Crystal & Case & Theory & Remark & Initial-state O 1s binding-energy shift (relative to its element's mean in the defect-free film) [eV] & Initial-state O 1s binding-energy shift (relative to the same atom without the defect) [eV] \\
\hline
amorphous InGaZnO4 of low density (5.53 g/cm³) & O atom (bonded to 1 In and 2 Ga; 3.90 Å from the defect) at interstitial H (charge -1; as H on metal; nearest metals Zn at 1.6 Å, Ga at 2.0 Å, Zn at 3.0 Å, Zn at 3.1 Å and In at 3.2 Å) & DFT-r2SCAN & not checked against measurements; a learned potential made the glass; usually not the lowest form at this charge; without the cell's charged background, about 0.2 eV higher per unit of positive charge; with the core hole its sign may differ & -0.58 & -0.36 \\
a-InGaZnO (In:Ga:Zn = 3:1:2) & O atom (bonded to 1 In, 1 Ga and 1 Zn; to 2 In, 1 Ga and 1 Zn without the defect; 2.85 Å from the defect) at an O vacancy (charge 0; the missing O was bonded to 1 In, 2 Ga and 1 Zn; nearest metals In at 1.7 Å, Ga at 2.0 Å, Zn at 2.1 Å, Ga at 2.2 Å and In at 3.7 Å) & DFT-r2SCAN & not checked against measurements; a learned potential made the glass; it may ionize in a larger cell; with the core hole its sign may differ & -0.55 & -0.27 \\